Calculated properties

strontium tin sulfide SrSn2S3 (P-3m1, No. 164), on the lattice of CaSn2S3 by WC → computed smallest valence-to-conduction band gap at the same k-point 0.338 eV
chalcopyrite zinc germanium diarsenide (I-42d, No. 122) by LDA → lowest zone-centre optic mode frequency (negative when imaginary) 68.69 1/cm